First-principles data

We ran r2SCAN+rVV10 on Hg₃Y₂Na₂ [P4mm] and found that its heat of formation is -0.41 eV atom⁻¹.
We ran DFT (r2SCAN) on Hf₆Sc₂RbCsN₁₀ [Pm] and found that its heat of formation is -1.73 eV atom⁻¹.
When CrSn₂O₁₂P₂ [Pbcn] is calculated with r2SCAN+rVV10, the heat of formation is -2.07 eV atom⁻¹.
When S₃O₇ [P1] is calculated with DFT (r2SCAN), the heat of formation is -1.03 eV atom⁻¹.